Simulation summary

SrCaPt₂Al (space group Imm2) by DFT-r2SCAN => theoretical density 8.008 g/cm^3, mean NN distance 2.765 Å, unit cell dimension a 4.157 Å, b-axis length 5.769 Å, lattice constant c 9.421 Å, average distance from the Al site to its 4 nearest neighbors 2.528 Å
La2Pt2IBr (space group C2/m) by r2SCAN+D3(BJ) => theoretical density 7.787 g/cm^3, mean NN distance 2.951 Å, unit cell dimension a 23.72 Å, b-axis length 4.362 Å, lattice constant c 7.523 Å, lattice angle β of the conventional cell 106.5 °
Sr₄SSe₃ (space group R-3m) by DFT-PBEsol => theoretical density 4.446 g/cm^3, mean NN distance 3.061 Å, unit cell dimension a 4.340 Å, lattice constant c 42.56 Å, average distance from the Sr site to its 6 nearest neighbors 3.070 Å
GaPS₂Se₂ (space group P1) by DFT-r2SCAN => theoretical density 3.606 g/cm^3, mean NN distance 2.147 Å, unit cell dimension a 5.733 Å, b-axis length 5.739 Å, lattice constant c 5.967 Å, average distance from the Ga site to its 4 nearest neighbors 2.365 Å
Ru₃CuAl₂ (space group P3m1) by DFT-r2SCAN => theoretical density 8.477 g/cm^3, mean NN distance 2.570 Å, unit cell dimension a 2.749 Å, lattice constant c 12.59 Å, average distance from the Ru site to its 12 nearest neighbors 2.670 Å
TiPd4 (space group I4/m) by DFT-r2SCAN => theoretical density 10.55 g/cm^3, mean NN distance 2.736 Å, unit cell dimension a 6.226 Å, lattice constant c 3.845 Å, average distance from the Ti site to its 12 nearest neighbors 2.758 Å
Na₃Ta₂NbO₉ (space group Cmmm) by DFT-HSE06 => theoretical density 6.054 g/cm^3, mean NN distance 2.126 Å, unit cell dimension a 5.569 Å, b-axis length 16.71 Å, lattice constant c 3.938 Å, average distance from the Na site to its 12 nearest neighbors 2.784 Å
hexagonal BaCl₂ by DFT-r2SCAN => theoretical density 3.914 g/cm^3, mean NN distance 3.157 Å, unit cell dimension a 8.105 Å, lattice constant c 4.658 Å, avg. distance from Cl to its 4 NNs 3.229 Å; vs measured: a = 8.113, c = 4.675 Å (hexagonal); BaCl2 (Pnma): density = 3.9 g/cm³ (298 K)
hcp Pt (space group P63/mmc) by DFT-r2SCAN => theoretical density 20.96 g/cm^3, mean NN distance 2.737 Å, unit cell dimension a 2.737 Å, lattice constant c 4.766 Å, average distance from the Pt site to its 12 nearest neighbors 2.798 Å; vs measured: Pt (cubic, Fm-3m): density = 21450 kg/m³ (293 K)
Zn₃ScS₄ (space group Cmmm) by DFT-r2SCAN => theoretical density 4.499 g/cm^3, mean NN distance 2.557 Å, unit cell dimension a 7.349 Å, b-axis length 10.31 Å, lattice constant c 3.597 Å, average distance from the Zn site to its 6 nearest neighbors 2.564 Å
B1 ZnO, [001] axis strained uniaxially by +0.75% by DFT-r2SCAN => theoretical density 6.888 g/cm^3, mean NN distance 2.133 Å, minimum distance from O to its nearest neighbors 2.133 Å, longest O bond length in the first coordination shell 2.155 Å, strain averaged over the two transverse directions -0.277 %; vs measured: unstrained ZnO (rock salt, Fm-3m): density = 6.91 g/cm³
TiAuB (space group Cmcm) by DFT-r2SCAN => theoretical density 11.23 g/cm^3, mean NN distance 2.155 Å, unit cell dimension a 3.362 Å, b-axis length 14.54 Å, lattice constant c 3.092 Å, average distance from the Au site to its 10 nearest neighbors 2.797 Å
MgBe₃Se₄ (space group P6₃mc) by DFT-r2SCAN => theoretical density 3.937 g/cm^3, mean NN distance 2.289 Å, unit cell dimension a 7.586 Å, lattice constant c 6.217 Å, avg. distance from Mg to its 4 NNs 2.512 Å, avg. distance from Be to its 4 NNs 2.269 Å
Zr₃STe₅ (space group P3m1) by rVV10 => theoretical density 5.808 g/cm^3, mean NN distance 2.860 Å, unit cell dimension a 3.958 Å, lattice constant c 19.89 Å, d_avg (Zr site to first-shell neighbours) 2.863 Å
RhAl (space group P4mm) by DFT-r2SCAN => theoretical density 7.907 g/cm^3, mean NN distance 2.502 Å, unit cell dimension a 3.035 Å, lattice constant c 11.85 Å, average distance from the Rh site to its 12 nearest neighbors 2.751 Å; vs measured: RhAl (Pm-3m): density = 8.1 g/cm³ (X-ray)
NbZrTa2Ge2 (space group I4mm) by DFT-r2SCAN => theoretical density 10.66 g/cm^3, mean NN distance 2.737 Å, unit cell dimension a 3.841 Å, lattice constant c 14.61 Å, average distance from the Nb site to its 5 nearest neighbors 2.771 Å
cubic Ca₂Sn (space group Fm-3m), [001] axis strained uniaxially by +2% by DFT-r2SCAN => theoretical density 3.026 g/cm^3, mean NN distance 3.285 Å, minimum distance from Ca to its nearest neighbors 3.285 Å, longest Ca bond length in the first coordination shell 3.285 Å, strain averaged over the two transverse directions -0.339 %; vs measured: unstrained Ca2Sn (Pnma): density = 3.47 g/cm³ (single crystal, 273 K)
LaCoGa₃ (space group I4mm) by DFT-r2SCAN => theoretical density 7.214 g/cm^3, mean NN distance 2.525 Å, unit cell dimension a 4.281 Å, lattice constant c 10.22 Å, d_avg (Ga site to first-shell neighbours) 2.386 Å
CaMgGe (space group F-43m) by DFT-r2SCAN => theoretical density 2.949 g/cm^3, mean NN distance 2.926 Å, unit cell dimension a 6.758 Å, average distance from the Ge site to its 8 nearest neighbors 2.926 Å
Nb₃Mo₅ (space group C2) by DFT-r2SCAN => theoretical density 9.586 g/cm^3, mean NN distance 2.749 Å, unit cell dimension a 5.533 Å, b-axis length 9.098 Å, lattice constant c 5.531 Å, lattice angle β of the conventional cell 109.3 °
Ir2SOCl2 (space group Pm) by HSE06+D3 => theoretical density 7.898 g/cm^3, mean NN distance 2.213 Å, avg. distance from S to its 3 NNs 2.310 Å, avg. distance from O to its 3 NNs 2.087 Å
Zr₇NbPd₂ (space group Amm2) by DFT-PBEsol => theoretical density 7.914 g/cm^3, mean NN distance 2.914 Å, unit cell dimension a 4.715 Å, b-axis length 4.703 Å, lattice constant c 17.87 Å, avg. distance from Nb to its 14 NNs 3.180 Å
Y2AgGa (space group P4/mmm) by DFT-r2SCAN => theoretical density 6.325 g/cm^3, mean NN distance 3.110 Å, unit cell dimension a 3.563 Å, lattice constant c 7.348 Å, average distance from the Ag site to its 8 nearest neighbors 3.135 Å
HgHfO₃ (space group R-3c) by DFT-r2SCAN => theoretical density 10.87 g/cm^3, mean NN distance 2.120 Å, unit cell dimension a 5.595 Å, lattice constant c 14.44 Å, average distance from the Hg site to its 3 nearest neighbors 2.224 Å
HfZrSi4C6 (space group Cm) by DFT-HSE06 => theoretical density 5.222 g/cm^3, mean NN distance 1.927 Å, unit cell dimension a 5.570 Å, b-axis length 9.889 Å, lattice constant c 5.569 Å, lattice angle β of the conventional cell 109.7 °
CdIn₂SiAsP₃ (space group Cm) by DFT-HSE06 => theoretical density 4.638 g/cm^3, mean NN distance 2.384 Å, unit cell dimension a 8.286 Å, b-axis length 8.267 Å, lattice constant c 6.962 Å, lattice angle β of the conventional cell 126.1 °
AgHgBiF₆ (space group P3) by DFT-PBEsol => theoretical density 8.646 g/cm^3, mean NN distance 2.395 Å, unit cell dimension a 6.220 Å, lattice constant c 3.620 Å, average distance from the Ag site to its 6 nearest neighbors 2.425 Å
bcc SeF₆ by HSE06+D3 => theoretical density 2.906 g/cm^3, mean NN distance 1.697 Å, average distance from the Se site to its 6 nearest neighbors 1.697 Å
CdZn₆O₇ (space group R3m) by DFT-PBEsol => theoretical density 5.947 g/cm^3, mean NN distance 1.974 Å, unit cell dimension a 3.249 Å, lattice constant c 56.52 Å, average distance from the O site to its 4 nearest neighbors 2.002 Å
Ba2CaPbSe4 (space group P2/m) by DFT-r2SCAN => theoretical density 5.412 g/cm^3, mean NN distance 3.122 Å, unit cell dimension a 7.759 Å, b-axis length 4.496 Å, lattice constant c 7.814 Å, lattice angle β of the conventional cell 109.4 °
BaSrCu2Sb2 (space group Imm2) by DFT-r2SCAN => theoretical density 5.944 g/cm^3, mean NN distance 2.905 Å, unit cell dimension a 4.554 Å, b-axis length 18.52 Å, lattice constant c 7.890 Å, avg. distance from Ba to its 12 NNs 3.512 Å
CsRbTe₂ (space group Pmc2₁) by DFT-r2SCAN => theoretical density 4.526 g/cm^3, mean NN distance 3.276 Å, unit cell dimension a 4.986 Å, b-axis length 6.108 Å, lattice constant c 11.41 Å, avg. distance from Cs to its 11 NNs 3.933 Å